Gd/F co-substituted polar orthorhombic Hf0.5Zr0.5O2, Gd at 3.12% of the cation sublattice and F at 1.56% of the anion sublattice, stress-free, one quasi-random Zr16Hf15GdO63F cell, single domain, axis 1 the long one and 3 along the polarization as counted from fluorite by LDA (remark: not checked against measurements) -> elastic constant C11 408 GPa, elastic constant C22 400 GPa, elastic constant C33 382 GPa, elastic constant C23 137 GPa, elastic constant C13 131 GPa, elastic constant C12 168 GPa
polar o-ZrO2 with 6.25% of the cations replaced by Ce, (001) film at +1% biaxial strain, one quasi-random Zr30Ce2O64 cell, uniform polarization reversal with the polar and spacer layers swapping roles by r2SCAN+rVV10 (remark: this method missed its lab check; real films switch at far lower fields) -> intrinsic coercive field from the path's steepest slope (forward) 8.4 MV/cm, intrinsic coercive field from the path's steepest slope (backward) 8.3 MV/cm
Si3Ge (P-4m2) with P on 4.17% of the Si sites (1.5×10²¹ cm⁻³), ordered alloy, periodic array of neutral dopants, site beside 4 Si, at the undoped r2SCAN lattice, site symmetry -42m, no spin-orbit coupling by r²SCAN (remark: not checked against measurements; another form is close in energy, and other methods may prefer it; the sampled k-points may miss some valleys) -> Fermi level above the conduction band edge 0.503 eV
polar orthorhombic (Pca21) Hf0.5Zr0.5O2 with Y on 6.25% of the cation sites and Ta on 6.25% of the cation sites, stress-free, one quasi-random Hf14Zr14Y2Ta2O64 cell by PBEsol -> mean static permittivity (at fixed strain) 24.8, static permittivity along the long axis a (at fixed strain) 21.8, static permittivity along b (at fixed strain) 27.5, static permittivity along the polar axis c (at fixed strain) 25.0